Calculated properties

crystal  symmetry  functional  calculated least direct gap [eV]
triclinic I₃Cl  P1̄  HSE06  1.93